With optB88-vdW//rev-vdW-DF2, we obtain for NO adsorbed on a (111) iridium surface already carrying 1.9 ethylcyclopentadienyl ligands per square nanometer (supercell area of 1.61 nm²) (remark: the same calculation in rev-vdW-DF2 missed its lab check on clean surfaces; the layer rearranges into a lower form than its reference; the clean surface's cell may differ in width) a change in adsorption energy from the clean surface (positive if weaker) of -0.10 eV.
Calculations on the reaction HCl* → Cl* + H* on Ru/Si-terminated CsCl-type RuSi(110) precovered with 6.2 P per nm² (supercell area of 0.97 nm²) with RPBE//rev-vdW-DF2 (remark: not checked against measurements; the surface itself rearranges) yield a reaction energy (each species adsorbed separately) of -0.26 eV.
Calculations on an ordered monolayer of the carboxylic acid C12H24O3 (R-COOH → RCOO* + ½ H2, R = 11-hydroxyundecyl) on bare (111)-oriented silver surface (4.63 molecules per square nanometre, with 1 in the computational cell) with optB88-vdW on rev-vdW-DF2 geometries (remark: not checked against measurements; noisy by about 0.05 eV) yield a work function of the uncoated surface of 4.80 eV.
With harmonic transition-state theory on rev-vdW-DF2, we obtain for the reaction Al(CH3CH(CH2)CH3)(EtCp)* → Al(CH3CH(CH2)CH3)* + (EtCp)* on Al-terminated Ni2Al3(10-11) (remark: this method missed its lab check on barriers; an adsorbate's ring lies on the surface, and has nearly left its metal; no saddle, as the path falls straight to the products) a log10 of the forward rate constant in s⁻¹ (200 °C) of 10.9, a log10 of the forward rate constant in s⁻¹ (300 °C) of 11.3 and a log10 of the forward rate constant in s⁻¹ (400 °C) of 11.6.
With one-shot HSE06 on r²SCAN+rVV10 orbitals and geometries, we obtain for a freestanding (110)-oriented rutile TiO2 (P42/mnm) film 6 cation layers thick (p(2×1), clean surfaces, 1 substitutional Sr at Ti sites with 1 O vacancy per 38 Å² cell, dopants in the surface cation layer) (remark: not checked against measurements) a solution energy (taking up rock-salt SrO and giving off rutile TiO2) of -0.554 eV per Sr.
Calculations on a Ga atom (bonded to 4 O; 3.65 Å from the defect) at an O vacancy (charge +2; the missing O was bonded to 2 In and 1 Ga; nearest metals Ga at 2.3 Å, In at 2.5 Å, Zn at 2.6 Å, In at 2.9 Å and Zn at 3.2 Å) in melt-quenched amorphous InGaZnO4 (quench rate 3 K/ps) with LAK on r²SCAN geometries (remark: such values missed their lab check; a learned potential made the glass; includes a lasting rearrangement of the glass) yield a quadrupole coupling C_Q of ⁷¹Ga of 13.1 MHz.
With rev-vdW-DF2, we obtain for the elementary step BH2N(C(CH3)(NCH3))(CH3)* → BH2* + Me-amd* on the (111) surface of copper (Me-amd: N,N'-dimethylacetamidinate) (remark: this method missed its lab check; a lower, chelated state may have been missed) an activation barrier from the adsorbed reactant of 1.13 eV.
With PBEsol, we obtain for ML TiOBr2 (structure type: NbOI2) (relaxed from a polar start) (remark: not checked against measurements) a valence band maximum relative to the vacuum above of -6.673 eV and a conduction band minimum relative to the vacuum above of -5.393 eV.
Calculations on the ligand transfer O* + CCl4 → O-CCl3* + Cl*, which hands Cl to a top Ti atom (originally bonded to 5 O) on bare anatase TiO2(101) (1.55 nm² cell) with rev-vdW-DF2//r²SCAN+rVV10 (remark: not checked against measurements; the saddle may be that of another motion) yield an activation barrier (from the adsorbed state) of 1.23 eV, a transition-state energy (relative to the separated reactants) of 0.77 eV, a reverse barrier of 2.15 eV and an overall barrier (largest rise from any state to a later one) of 1.23 eV.
Calculations on the reaction Sn-O + NH3 → Sn-NH2 + H-O of one molecule with one Sn-O bond in a-ZnSnO3 (single site picked for low TS energy, d(Sn–O) = 1.96 Å, attacked Sn coordination 5 O, leaving O coordination 1 Sn + 2 Zn, angles to the bond at that O = 110°, 112°) with PBE0-D3(BJ) on r²SCAN+rVV10 geometries (remark: barely checked against measurements; a learned potential made the glass; other bonds change too; probably about 0.2 eV too low, to judge by coupled cluster on molecules; the search is unsure in glasses with a metal; the attacked bond doesn't fully break; includes a lasting rearrangement of the glass; a higher saddle may lie on the way) yield a transition-state energy (relative to the free gas and the empty glass) of 1.06 eV.
Calculations on a gain peak (mostly the C-H stretch of CH3 bonded to N; the lower in wavenumber of 2 such) in the infrared difference spectrum (after less before, reacting groups only, field normal to the surface, 20 cm-1 line width) of the step SiMe3(NMe2) → SiMe3* + NMe2* on W(110) with no preadsorbed species (1.1 nm² surface cell) with r²SCAN+rVV10 (remark: such values missed their lab check in r2SCAN+rVV10; the product may have lower forms) yield a harmonic wavenumber of 2863 cm-1.
With LAK ΔSCF on r²SCAN geometries, we obtain for an In atom (with a share of the trapped electrons; neighbours O at 2.22, 2.26, 2.28 and 2.49 Å; nearest metal Ga at 2.80 Å; 2.67 Å from the defect) at interstitial H (charge -1; as a hydroxyl; nearest metals Ga at 2.5 Å, In at 2.7 Å, In at 2.8 Å, In at 3.0 Å and In at 3.1 Å) in amorphous indium-gallium oxide (2:1 In:Ga) (remark: not checked against measurements; a learned potential made the glass; it may ionize in a larger cell; metals trap two of the electrons, and in HSE06 such forms are almost never as stable as charge +1; includes a lasting rearrangement of the glass; without the cell's charged background, about 0.2 eV higher per unit of positive charge) a core-level In 3d binding-energy shift (relative to its element's mean in the defect-free film) of -0.05 eV.